Simulation summary

[r2SCAN] tetragonal FeIrAl2 in I4/mmm: compression modulus = 187 GPa
[r2SCAN] ZnFeSi2N4 in P21: formation energy per atom = -0.8 eV atom⁻¹
[r2SCAN] monoclinic Cu2CdSiTeS3(110) surface in Cm: E_surf = 0.5 J/m^2
[r²SCAN+D4] monoclinic ZnSiO2(OH)2 in P2/c: calculated density = 3.34 g cm⁻³